Compound & Symmetry & System & Method & Result \\
\hline
tetragonal ZrTi$_{4}$N$_{5}$ (zirconium titanium nitride) & I4/m, No. 87 & +2% biaxial strain in the (001) plane & r2SCAN meta-GGA & volume per atom 10.4 A^3/atom \\
ZrGeSi4N8 & F-43m & - & B3LYP & calculated E$_{g}$^dir 5.007 eV \\
antifluorite Li$_{2}$Te & - & -1.5% uniaxial strain along [001] & HSE06@PBE & calculated E$_{g}$^dir 4.023 eV \\
orthorhombic Ti$_{2}$Cr$_{2}$AgCuS$_{8}$ & Imm2, No. 44 & +3% uniaxial strain along [100] & DFT-LDA & net magnetic moment μ 0.43 Bohr magnetons per atom \\
rhombohedral VAlO$_{3}$ (vanadium aluminum oxide) & R$\bar{3}$, No. 148 & -1.5% biaxial strain in the (0001) plane & DFT (PBEsol) & net magnetic moment μ 0.40 Bohr magnetons per atom \\
Zn4Te3S & Cc & P1 order with 42% unlike pairs & PET-OMAD-S (machine-learned potential) & formation energy from the elements -0.46 eV/atom \\
orthorhombic Ca$_{2}$Ni$_{3}$O$_{5}$ (calcium nickel oxide) & Immm, No. 71 & - & DFT (PBE) & spin polarisation near the Fermi level -9.90 %; maximum spin magnetic moment on a single atom 1.222 μB \\
RbCs4I3Br2 & P4/mmm & - & DFT (PBE) & density 4.162 g/cm^3; ⟨d$_{NN}$⟩ 3.879 angstrom; a-axis lattice constant 4.517 angstrom; unit-cell edge length c 22.63 angstrom; average distance from the I site to its first coordination shell 4.141 angstrom \\